According to DFT (PBE), sodium lanthanum hafnium oxide (NaLaHf<sub>2</sub>O<sub>6</sub>) (P4/mmm) (under 9 GPa) has a lattice constant a of 4.012 Å, a lattice constant c of 8.178 Å, a density of 7.756 g/cm³, a mean distance to the nearest neighbour of 2.173 Å, a shortest distance from Hf to its first shell of neighbours of 2.002 Å and a longest distance from Hf to its first shell of neighbours of 2.087 Å.